DFT results

| crystal | case | theory | result |
|---|---|---|---|
| Pca2₁ Hf0.5Zr0.5O2 with 6.25% Sn on the cation sites | zero external stress, random alloy modelled by one Hf15Zr15Sn2O64 SQS | r²SCAN+rVV10 | mean Sn charge state from Bader partitioning, positive for electron loss 2.60 e; mean Hf charge state from Bader partitioning, positive for electron loss 2.73 e; mean Zr charge state from Bader partitioning, positive for electron loss 2.69 e; mean O charge state from Bader partitioning, positive for electron loss -1.35 e |
| Pca2₁ ZrO2 with 3.12% Sn on the cation sites | zero external stress, random alloy modelled by one Zr31SnO64 SQS | r²SCAN+rVV10 | mean Sn charge state from Bader partitioning, positive for electron loss 2.60 e; mean Zr charge state from Bader partitioning, positive for electron loss 2.69 e; mean O charge state from Bader partitioning, positive for electron loss -1.34 e |
| P42/nmc-phase ZrO2 with 3.12% Sn cation substitution and uncompensated vacancies on 1.56% of the O sites | zero external stress, random alloy modelled by one Zr31SnO63 SQS | r²SCAN+rVV10 | mean Sn charge state from Bader partitioning, positive for electron loss 1.44 e; mean Zr charge state from Bader partitioning, positive for electron loss 2.69 e; mean O charge state from Bader partitioning, positive for electron loss -1.35 e |
| Pca2₁ Hf0.5Zr0.5O2 with 12.5% Sn on the cation sites | zero external stress, random alloy modelled by one Hf14Zr14Sn4O64 SQS | r²SCAN+rVV10 | mean Sn charge state from Bader partitioning, positive for electron loss 2.60 e; mean Hf charge state from Bader partitioning, positive for electron loss 2.73 e; mean Zr charge state from Bader partitioning, positive for electron loss 2.69 e; mean O charge state from Bader partitioning, positive for electron loss -1.35 e |